Simulation summary

According to DFT-r2SCAN, Ti substituting for Si at the coincidence interface of tetragonal MoSi2(110) with Ta-terminated WC-type TaN(0001) (most stable site, one solute atom per 0.71 nm², matched at 4:9 surface cells, rotated by 0.1°, TaN strained by 2.8% and 2.5%) (remark: an idealized interface, with no sites tried inside the TaN) has a shortest Ti-Si distance from the solute of 2.52 Å, a shortest Ti-Mo distance from the solute of 2.66 Å, a shortest Ti-Ta distance from the solute of 2.72 Å, a Bader charge of the Ti solute of 1.21 e, a Hirshfeld magnetic moment of the Ti solute of 0.00 μB and a Voronoi volume of the Ti solute of 14.8 Å³.

At the r2SCAN on HSE06 geometries level, Co on Ti's site in anatase TiO2 in I41/amd (charge +1, spin 1, about Cs symmetry, nucleus: Co with 6 O at 1.77 to 1.94 Å, part of the defect and with the most spin) (remark: transition-metal guests' couplings missed their lab check; a lower, rearranged state exists; the orbital term is left out, and may be large; in a test radical the isotropic part was over 25% off the all-electron value) shows an isotropic ⁵⁹Co hyperfine coupling a of -86.6 MHz and an axial ⁵⁹Co hyperfine coupling b (A∥ = a + 2b) of -55.1 MHz.